{"compound": "SiO2 (001) (I-42d) on top of BaS3 (001)", "method": "r2SCAN+rVV10", "W_sep [J/m^2]": 1.38, "shortest interfacial contact distance [Å]": 2.19, "interfacial dipole energy [eV]": 3.27}
{"compound": "F-43m CuCl(110) on Cmc21 Bi2SiO5(100), fit 2", "method": "r2SCAN+rVV10 with HSE06 band edges", "valence band discontinuity ΔE_v (positive if higher in CuCl) [eV]": 2.53, "conduction band discontinuity ΔE_c (positive if higher in CuCl) [eV]": 1.16}
{"compound": "ZnTe (110) on top of Y3Al5O12 (110)", "method": "r2SCAN+rVV10", "shortest interfacial contact distance [Å]": 1.93}
{"compound": "LaOBr (001) on top of TiS3 (001)", "method": "r2SCAN+rVV10", "W_sep [J/m^2]": 0.224, "shortest interfacial contact distance [Å]": 3.43, "interfacial dipole energy [eV]": 0.0143}
{"compound": "hexagonal MoS2 (0001)/CdTe (111)B", "method": "r2SCAN+rVV10 with HSE06 band edges", "valence band discontinuity ΔE_v (positive if higher in MoS2) [eV]": -0.576, "conduction band discontinuity ΔE_c (positive if higher in MoS2) [eV]": -0.421}
{"compound": "Pd (111) on top of Sb (0001)", "method": "r2SCAN+rVV10", "W_sep [J/m^2]": 2.32, "shortest interfacial contact distance [Å]": 2.51, "work function difference (Pd minus Sb) [eV]": 0.970}
{"compound": "SiO2 (100) (P41212)/Ca2SnO4 (101)", "method": "r2SCAN+rVV10 with HSE06 band edges", "conduction band discontinuity ΔE_c (positive if higher in SiO2) [eV]": 1.30}
{"compound": "LiCl (100) on top of SrHCl (001)", "method": "r2SCAN+rVV10", "W_sep [J/m^2]": 0.179, "shortest interfacial contact distance [Å]": 3.09, "interfacial dipole energy [eV]": -0.0675}
{"compound": "Zn–BeTe (110) interface", "method": "DFT (r2SCAN)", "energy per unit interface area [J/m^2]": 0.449}
{"compound": "Ti2AlN (0001) on top of AlGa3N4 (010) [wurtzite (11-20)]", "method": "r2SCAN+rVV10", "remark": "this method failed a lab check: work of separation", "W_sep [J/m^2]": 3.34}
{"compound": "MgI2 (0001) on top of ThS2 (001)", "method": "r2SCAN+rVV10", "W_sep [J/m^2]": 0.336, "shortest interfacial contact distance [Å]": 3.56, "interfacial dipole energy [eV]": -0.652}
{"compound": "hexagonal C (0001) on top of BaSnO3 (100)", "method": "r2SCAN+rVV10", "shortest interfacial contact distance [Å]": 3.22, "interfacial dipole energy [eV]": -0.911}
{"compound": "Cu (111) on top of ThSe (100)", "method": "r2SCAN+rVV10", "W_sep [J/m^2]": 1.85, "shortest interfacial contact distance [Å]": 2.69, "work function difference (Cu minus ThSe) [eV]": 2.28}
{"compound": "BaAcFe2O5", "space_group": "P4/mmm", "method": "DFT (r2SCAN)", "E_form [eV/atom]": -2.51}
{"compound": "rhombohedral Al2O3 (01-12) on top of SrZnF4 (101)", "method": "r2SCAN+rVV10", "W_sep [J/m^2]": 1.86, "shortest interfacial contact distance [Å]": 1.79, "interfacial dipole energy [eV]": 0.372}
{"compound": "interface between a-Si0.9Al0.1O1.95 and GaN", "method": "dielectric-dependent PBE0", "remark": "a learned potential made the glass", "calculated insulator band gap [eV]": 9.32}
{"compound": "Sc2NbWC3H", "space_group": "R3m", "system": "species: Al, start: crystal", "method": "DFT (r2SCAN)", "mass of Al taken up in step 1 relative to initial sample mass [%]": 2.7}
{"compound": "NiTe2 (0001) on top of MgI2 (0001)", "method": "r2SCAN+rVV10", "remark": "this method failed a lab check: work of separation", "W_sep [J/m^2]": 0.216}
{"compound": "Ti (0001)/InF3 (0001)", "method": "r2SCAN+rVV10 with HSE06 band edges", "remark": "this method failed a lab check: a barrier's change between two metals on one substrate", "n-type SBH [eV]": 1.41, "p-type SBH [eV]": 5.03}
{"compound": "two-layer CrPSe3 slab", "method": "r2SCAN+rVV10", "interfacial normal stiffness [GPa/nm]": 61.9, "k_s [GPa/nm]": 6.11, "van der Waals gap (nucleus to nucleus) [Å]": 3.17}
{"compound": "junction between Hg0.6875Mg0.3125S0.3125Te0.6875 and Hg0.375Cd0.625Se0.625Te0.375 (substrate: CdTe(001))", "method": "HSE06 with spin–orbit coupling", "conduction band discontinuity ΔE_c (positive if higher in Hg0.375Cd0.625Se0.625Te0.375) [eV]": -0.162, "valence band discontinuity ΔE_v (positive if higher in Hg0.6875Mg0.3125S0.3125Te0.6875) [eV]": 0.0828, "calculated E_g(Hg0.6875Mg0.3125S0.3125Te0.6875) [eV]": 0.472, "calculated E_g(Hg0.375Cd0.625Se0.625Te0.375) [eV]": 0.393}
{"compound": "Re/a-HfSiO4", "method": "r2SCAN with HSE06 band edges", "remark": "a learned potential made the glass; doubtful", "p-type SBH [eV]": 4.34}
{"compound": "HfMg2N2", "space_group": "P-3m1", "system": "compare: mixture", "method": "DFT-PBEsol", "DFT energy gap at the PBEsol level [eV]": 0.00}
{"compound": "PtTe2 on PtS2", "method": "r2SCAN+rVV10 with HSE06 band edges", "conduction band discontinuity ΔE_c (positive if higher in PtTe2) [eV]": 0.186}